Simulation summary

At the LAK on r²SCAN geometries level, an O atom (bonded to 2 Ga and 1 Zn at 1.83 to 1.90 Å) in a-InGaZnO4 obtained at a quenching rate of 3 K ps⁻¹ (undefected host, quenched structure no. 5) (remark: such values missed their lab check; a learned potential made the glass) shows a ¹⁷O QCC (C_Q) of 4.58 MHz.